First-principles data

Crystal; System; Method; Remark; Spin moment of the ferromagnetic slab after coating minus that before [μB per molecule]
bare Ni(111) surface; ordered monolayer of the amine C18H39N (R-NH2 → RNH2*, R = octadecyl), 4.81 molecules per nm², 1 per cell; rev-vdW-DF2; "not checked against measurements; uncertain by about 0.2 μB"; -0.2